(100) Ti<sub>8</sub>In surface [I4/mmm, no. 139], 4.4 Å thin film by MACE-MPA-0 (machine-learned potential) → surface energy σ 1.95 J m-2
BaNiO2, (100) film, slab thickness of about 14 Å by HISS → EA 3.07 eV
In<sub>8</sub>TeS<sub>2</sub>Se<sub>5</sub> [P3m1, no. 156], Cl incorporated on the S sublattice (site 1 of 2), 1/6 substitution by N12 (remark: doubtful: it includes the strain energy of another functional's geometry) → energy of substitution 0.56 eV
La<sub>2</sub>Rh<sub>3</sub>Al [R-3m, no. 166], neutral La-on-Al antisite defect, supercell size: 24 atoms by MS-B86bl → N(E) within ~0.4 eV of E<sub>F</sub> 0.503 states/eV per atom
BeAgVO<sub>4</sub> [I-4, no. 82] by r²SCAN → unit cell dimension a 4.878 Å, c 7.584 Å
Cr3Si-type V<sub>3</sub>Pt, Mo incorporated on the vanadium sublattice, 1/24 substitution by GGA-PBEsol → N(E) within ~0.4 eV of E<sub>F</sub> 1.227 states/eV per atom
C40 CrSi2 [P6222], Zn substituting for Si, 1 in 18 by r2SCAN+rVV10 → total spin magnetic moment of the cell 1.962 Bohr magnetons, largest local spin magnetic moment μ<sub>spin</sub> 0.610 Bohr magnetons
(10-10) Zr<sub>3</sub>Ir<sub>2</sub>RhGa<sub>3</sub> surface [P-62m, no. 189], 12.4 Å thin film by HISS → E<sub>vac</sub> − E<sub>F</sub> 4.22 eV
NaAu3TiTe4 [P-43m] by rev-vdW-DF2 → calculated maximum bandgap in the neighbourhood of the Fermi energy 0.510 eV, calculated occupied-unoccupied gap 0.510 eV
(001) ScIrO<sub>4</sub> surface [P2<sub>1</sub>/c, no. 14], 7.0 Å thin film by HSE (remark: doubtful: it includes the strain energy of another functional's geometry) → surface energy σ 1.18 J m-2
β-KP<sub>2</sub>BiSe<sub>6</sub>, neutral Se-on-Bi antisite defect, supercell size: 40 atoms by HSEsol → calculated maximum bandgap in the neighbourhood of the Fermi energy 1.284 eV, calculated occupied-unoccupied gap 0.973 eV, total spin magnetic moment of the cell 1 Bohr magnetons, largest local spin magnetic moment μ<sub>spin</sub> 0.291 Bohr magnetons
ScTlGeBr6 [P312] by GGA-PBEsol → lowest optical phonon frequency at Γ (imaginary shown as negative) 18.97 1/cm